1. nickel adatom on a single layer of GaSe in vacuum, with no substrate: r²SCAN+rVV10 (remark: the same atoms are lower as another defect; such values missed their lab check) transition level above valence band (+1/0) 0.65 eV, transition level below conduction band (+1/0) 1.94 eV, transition level relative to the vacuum level (+1/0) -5.44 eV, transition level above valence band (0/-1) 2.12 eV, transition level below conduction band (0/-1) 0.47 eV, transition level relative to the vacuum level (0/-1) -3.96 eV
2. o-hafnium oxide [Pca2$_1$], O$_{i}$–Ti$_{Hf}$ complex, charge-state-specific ground-state geometry: DD-r²SCAN (remark: not checked against measurements) lowest principal value of the elastic dipole (positive if it expands the crystal) (charge -2, Fermi level at the valence band top) -2.6 eV, middle principal value of the elastic dipole (positive if it expands the crystal) (charge -2, Fermi level at the valence band top) 7.4 eV, highest principal value of the elastic dipole (positive if it expands the crystal) (charge -2, Fermi level at the valence band top) 18.4 eV
3. α-cristobalite SiO$_2$(101) with a single-silanol density of 4.9 nm⁻², loss peak (mostly the O-H stretch of weakly hydrogen-bonded OH bonded to Si) in the infrared difference spectrum (after less before, reacting groups only, field normal to the surface, 20 cm-1 line width) of the step O-H* + Si(nPr)Cl3 → O-Si(nPr)Cl2* + HCl, 1.6 nm² per periodic cell: r²SCAN+rVV10 (remark: not checked against measurements; the product may have lower forms) infrared intensity lost (per cell, as that of one line of the same height) 18 km/mol
4. clean Mo(110) surface, O atom (bonded to 3 Mo of the surface) of the adsorbed product of the step OH* → O* + H* (earlier: OH is adsorbed alone), adsorbed at an areal density of 0.89/nm²: PBEsol ΔSCF on r²SCAN+rVV10 geometries (remark: not checked against measurements; the product may have lower forms) core-level O 1s binding-energy shift (relative to O bonded to 2 H in gaseous H2O, after adding the adsorbate-free surface's work function) -4.62 eV
5. reaction Ru(CH3C(O)CHC(CH2)O)(acac)(CO)2* → Ru(acac)(CO)2* + CH3C(O)CHC(CH2)O* on Ru(0001) precovered with 15.7 Si per nm², 1.59 nm² cell, acac: acetylacetonate: optB88-vdW//rev-vdW-DF2 (remark: the same calculation in rev-vdW-DF2 missed its lab check on clean surfaces' barriers; the search may have missed a lower arrangement of the layer; the barrier may be far too high, as the top wasn't joined to the reactant; no saddle, as the path falls straight to the products; further bonds break past the saddle) energy of the proposed path's top above the separately adsorbed products 2.43 eV
6. 4H-SiC (P63mc) with P on 2.78% of the C sites (1.3×10²¹ cm⁻³), periodic array of neutral dopants, site beside 4 Si (hexagonal), at the undoped r2SCAN lattice, site symmetry 3m, no spin-orbit coupling: HSE06 on r²SCAN geometries (remark: not checked against measurements; another form is close in energy, and other methods may prefer it) Fermi level above the conduction band edge 0.353 eV
7. bare TiN(100), reaction Et2S2 → C2H5S* + C2H5S* (Et2S2 = diethyl disulfide), 1.16 nm² cell: optB88-vdW//r²SCAN+rVV10 (remark: not checked against measurements) reaction energy (from the separated reactants to the adsorbed products, with the surface annealed) -2.82 eV
8. fluorine substituting for oxygen in amorphous indium gallium oxide with In:Ga = 2:1, threefold O site in the pristine host with Ga at 1.83 Å and In at 2.03 and 2.11 Å, E$_F$ = E$_C$, ½F$_2$ and ½O$_2$ as references: HISS (remark: a learned potential made the glass; not checked against measurements; one site in one model) formation energy (charge +1) -0.59 eV
9. otherwise adsorbate-free Si$_{0.5}$Ge$_{0.5}$(001) 2×1 surface, epitaxially strained to Si (−2.0%), reaction SiH2CH3* → SiH(CH3)* + H* (decomposition of an adsorbed fragment; the group's H moves to a surface Si atom that is three or more bonds from its site, and its Si atom bonds to a surface Ge atom that is two bonds from its site) at the two atoms of one dimer (Si-SiH2CH3 and Si-H), in-plane supercell area 2.36 nm²: rev-vdW-DF2//r²SCAN+rVV10 (remark: not checked against measurements; a state with two lone dangling bonds may have a lower, spin-polarized form; one random arrangement of the alloy) reaction energy 0.13 eV
10. water attack on the SiN_x model cluster SiF$_3$-NH$_2$ in the aqueous phase with rupture of the Si–N bond, 3 additional explicit water molecules, pure water, associative mechanism: DLPNO-CCSD(T)/CBS//B3LYP-D4 plus ωB97M-V/SMD solvation (remark: this method missed its lab check) Gibbs energy of the reactant complex relative to the separated reactants (25 °C) 23.8 kJ/mol, Gibbs energy of the first intermediate relative to the separated reactants (adduct, 25 °C) 14.6 kJ/mol, Gibbs energy of the second intermediate relative to the separated reactants (adduct, 25 °C) 26.9 kJ/mol, Gibbs energy of the third intermediate relative to the separated reactants (adduct, 25 °C) -43.3 kJ/mol, Gibbs energy of the fourth transition state relative to the separated reactants (Si-N breaks, 25 °C) -7.4 kJ/mol, Gibbs energy of the product complex relative to the separated reactants (25 °C) -74.0 kJ/mol
11. tungsten (W) [Im$\bar{3}$m], under [110] uniaxial tensile stress: r2SCAN (remark: past the first instability in r2SCAN) strain energy (at 22.5% tensile strain) 689.6 meV/atom, strain energy (at 25% tensile strain) 811.1 meV/atom, strain energy (at 27.5% tensile strain) 933.8 meV/atom, strain energy (at 30% tensile strain) 1056.2 meV/atom, strain energy (at 32.5% tensile strain) 1177.2 meV/atom, strain energy (at 35% tensile strain) 1295.5 meV/atom
12. t-ZrO$_2$ (100) slab in vacuum (P42/nmc, 8 cation layers), Miller indices refer to a 3.6 × 3.6 × 5.2 Å cell, 2 O per 37 Å² cell on each surface replaced by 2 F each: r²SCAN+rVV10 (remark: not checked against measurements; the k-mesh can miss a band edge) electron affinity (from the bulk band edge, mean of both faces) 5.24 eV